Simulation summary

| formula | symmetry | case | method | remark | result |
|---|---|---|---|---|---|
| Al3CoSc3Ge2 | No. 189 | - | SevenNet-l3i5 (machine-learned potential) | - | volume 17.0 Å3/atom |
| Ru4NiPd3P4 | P-43m | - | BEEF-vdW | - | Voigt–Reuss–Hill shear modulus 76.04 GPa; Hill-averaged Young's modulus 202.4 GPa; highest Gamma-point phonon wavenumber of the calculated cell 396.5 cm-1; mixing energy relative to RuPdP and RuNiP in the F-43m structure 11.34 meV per atom; ν_VRH 0.331; polycrystalline longitudinal elastic wave velocity v_l 5.871 km/s |
| ZrZn2Ge | P4/mmm | - | SCAN+rVV10 | - | E_f -0.47 eV per atom |
| PdV5 | No. 65 | - | SevenNet-l3i5 (machine-learned potential) | without LO-TO splitting | highest phonon wavenumber at q = 0 (without LO–TO splitting) 268 cm-1 |
| manganese thiogallate (MnGa2S4) | No. 82 | (001)-plane biaxial strain: -1.5% | HSE06 | - | lowest optical-branch frequency at the BZ center (negative for an imaginary mode) 104.2 cm-1 |
| Zn4TeSe3 | Pm-3m | - | SCAN | doubtful: it includes the strain energy of another functional's geometry | E_f -0.34 eV per atom |
| PbBaC4N4S4 | No. 5 | - | N12-SX | - | theoretical E_g 3.97 eV |
| MgCN2 | R-3m | at 8 GPa | GLLB-SC | - | theoretical E_g 5.99 eV |